Simulation summary

Crystal  Symmetry  Theory  Result
MgHgTe2  #8  PBEsol  hole effective mass mh* harmonically averaged over directions 0.208 m_e; polycrystalline shear modulus in the Voigt-Reuss-Hill approximation 12.59 GPa; E_Hill 34.07 GPa; maximum zone-centre vibrational frequency of the computational cell 254.2 cm-1; Poisson's ratio (Hill) 0.353; polycrystalline longitudinal sound velocity 3.069 km/s
MgSnPbAs2  #8  HSE12s  calculated band gap Eg 0.0 eV
Hf3TiRh4Sb4  P-43m  HSE06  formation enthalpy -1.2 eV/atom
Cs2MgSiTe4  I-42m  GW (G₀W₀@HSE06)  calculated smallest direct gap 3.289 eV
LiYS2  #141  PBEsol  formation enthalpy -1.9 eV/atom
Ta3Ga4  #71  GAM  atomic volume 16 Å³/atom
InAsSSe3  #1  HSE06  me* 0.74 m_e
TiNi4Ga  #65  r2SCAN+SOC  N(E) within ~0.2 eV of EF 0.754 states/eV per atom